Computed values

the gas-phase abstraction Al(CH3CH(CH3)O)(CH3)2 + Cl → Al(CH3CH(CH2)O)(CH3)2 + HCl / ωB97X-D3(BJ) / Hirshfeld charge q(Al) in the first product: 0.60 e / d(Cl–H) of the new bond in the second product: 1.28 Å / Cl–H Mayer bond order in the second product (new bond): 0.99 / partial atomic charge of chlorine in the second product (Hirshfeld method): -0.13 e